Simulation summary

Lu3Sc3Al2N in #42 by N12 => density of states within about 0.4 eV of the Fermi level 0.813 states/eV per atom, energy of mixing from Sc6Al2N and Lu6Al2N in the Fm-3m structure 12.54 meV/atom
Sr3Au2Pb4 in #12 by r²SCAN => density of states within about 0.4 eV of the Fermi level 0.372 states/eV per atom, shear modulus (Hill average) 18.89 GPa, Young's modulus (Hill average) 49.21 GPa, highest zone-centre vibration of the computed cell 125.2 cm⁻¹, Poisson's ratio (Hill average) 0.302, longitudinal speed of sound in a polycrystal 2.731 km/s
Hf2Zr2C3 in #2, substitutional boron impurity at the carbon site (BC) (next to 3 Hf and 3 Zr), 1/12 substitution by HSE => density of states within about 0.4 eV of the Fermi level 0.260 states/eV per atom
Pd5Bi2 in #2, neutral vacant palladium site (VPd) (site 2 of 4), 28 atoms/cell by HSE => density of states within about 0.4 eV of the Fermi level 0.370 states/eV per atom
Ti3Ir2Ge3 in #189, substitutional aluminum impurity at the germanium site (AlGe), 1/9 substitution by LDA => density of states within about 0.4 eV of the Fermi level 0.636 states/eV per atom
Sc3Ni8Sn in #8 by LDA => density of states within about 0.4 eV of the Fermi level 0.873 states/eV per atom
Fe3Ge in #221, substitutional platinum impurity at the germanium site (PtGe), 1/8 substitution by HISS => density of states within about 0.4 eV of the Fermi level 0.281 states/eV per atom, spin polarisation near the Fermi level -19.75 %, net spin moment of the cell 67.66 μB, largest spin moment on one atom 3.057 μB
Ta3Ti2C5 in #166 by r²SCAN => density of states within about 0.4 eV of the Fermi level 0.278 states/eV per atom